Calculated properties

We ran r2SCAN on the trigonal Pt$_{3}$CuSn$_{4}$ (10$\bar{1}$2) surface (P$\bar{3}$m1) and found that its WF is 4.6 eV.